Calculated properties

Compound  Symmetry  Method  Density of states within about 0.2 eV of the Fermi level [states/eV per atom]  Mean Fermi velocity [10⁵ m/s]
Hf2CoCu  Fm-3m  r²SCAN+rVV10  0.778  3.312